Simulation summary

the gas-phase dissociative electron attachment e⁻ + InH(NEtMe) → In(NEtMe)⁻ + H was studied in ωB97M-V//ωB97X-D3(BJ) (remark: not checked against measurements), where its 0 K thermochemical threshold energy equals 1.01 eV.
Within PBE0-D3(BJ)//ωB97X-D3(BJ), the gas-phase dissociative electron attachment e⁻ + C3H8 → nPr⁻ + H (parent molecule: propane) (remark: not checked against measurements) is found to have a 0 K thermochemical threshold energy of 4.32 eV.
Within PBE0-D3(BJ)//ωB97X-D3(BJ), the formation of the Ir(CO)₃⁺/I⁻ ion pair in electron collisions with free IrI(CO)₃ molecules (remark: not checked against measurements) is found to have a 0 K thermochemical threshold energy of 7.80 eV.
Within B2GP-PLYP-D3(BJ)//ωB97X-D3(BJ), the gas-phase ion-pair formation e⁻ + SiH2(NMe3) → SiH(NMe3)⁺ + H⁻ + e⁻ (remark: not checked against measurements) is found to have a 0 K thermochemical threshold energy of 8.59 eV.
the electron-induced cleavage of a free Ir(CO)(PH₃) molecule into neutral Ir(CO), the PH₃⁺ fragment ion and 2 outgoing electrons was studied in B2GP-PLYP-D3(BJ)//ωB97X-D3(BJ) (remark: not checked against measurements), where its 0 K thermochemical threshold energy equals 11.58 eV.
Within ωB97M-V//ωB97X-D3(BJ), the gas-phase DEA pathway of RuF₂(CO) with RuF₂⁻ as the ionic fragment and CO as the neutral fragment (remark: not checked against measurements) is found to have a 0 K thermochemical threshold energy of -1.09 eV.
the gas-phase dissociative ionization e⁻ + ZnMe2(PH3) → ZnMe2⁺ + PH3 + 2 e⁻ was studied in CCSD(T)//ωB97X-D3(BJ) (remark: not checked against measurements), where its 0 K thermochemical threshold energy equals 9.07 eV.
the gas-phase dissociative ionization e⁻ + InMe2(NHtBu) → InMe2 + NHtBu⁺ (rearranged) + 2 e⁻ was studied in ωB97M-V//ωB97X-D3(BJ) (remark: not checked against measurements), where its 0 K thermochemical threshold energy equals 7.94 eV.